First-principles data

Formula; System; Method; Remark; Result
Si0.5Ge0.5(100)-(2×1), with one H on each dimer atom; "band of the antisymmetric Si-C stretch of CH3 bonded to Si (mixed with the rock of CH3 bonded to Si; 2 modes per cell) at the reacting site after the step Si-H* + SiMe3(NMe2) → Si-SiMe3* + HNMe2, 1.2 nm² cell"; GGA-PBEsol; "not checked against measurements; one random arrangement of the alloy; the product may have lower forms"; integrated IR absorption intensity per cell, polarised along the surface normal 0.1 km/mol
hydroxylated α-cristobalite SiO₂(101) (single silanols, 4.9 OH/nm²); reaction O-H* + SiMe2(OMe)2 → O-SiMe2(OMe)* + MeOH (first ligand exchange), 1.63 nm² supercell; RPBE//r2SCAN+rVV10; not checked against measurements; "E_ads before reaction (negative = bound) -0.11 eV; reaction energy with reactants and products at infinite separation -0.05 eV; energy of the separated products relative to the separated reactants for the best site identified -0.17 eV; reaction energy ΔEr before product desorption, referenced to the separated reactants -0.29 eV; energy of desorption of the volatile reaction product 0.24 eV"
β-phase Si₃N₄ (0001) surface functionalized with fluorine at 6.0 atoms/nm² and NH at 6.0 groups/nm²; "etch step (*N)2SiF2 + COF2(g) → (*N)SiF3 + *N(COF) (COF2 breaking the Si-N back bond; once the site has reacted with 1 HF; the site also has a dative bond to *NH2), 1.50 nm² surface cell"; r2SCAN+rVV10; not checked against measurements; "E_ads of the reactant (negative if bound) -0.31 eV; ΔE_rxn from isolated reactants to product 0.09 eV"
transition state of the gas-phase silylation Mo(CH2CHCH2)Cp(CO)2 + Si2Cl6 → Mo(SiCl3)Cp(CO)2 + SiCl3CH2CHCH2; on the singlet surface; ωB97X-D3(BJ); -; "r_Mo–C (breaking bond) 2.18 angstrom; MBO of the breaking Mo–C bond 1.57; silicon–silicon separation in the breaking bond 3.28 angstrom; Mayer bond-order index for the dissociating Si-Si bond 0.24; forming Mo–Si bond length 4.21 angstrom; Mayer bond order of the forming Mo-Si bond 0.00"